DFT results

- a-InGaZnO (In:Ga:Zn = 1:1:2), In atom (bonded to 5 O at 2.05 to 2.20 Å), pristine, quenched model 1: HSE06 on r2SCAN geometries (remark: such values missed their lab check, which had only other elements; a learned potential made the glass) ¹¹⁵In nuclear quadrupole coupling constant (C_Q) 108 MHz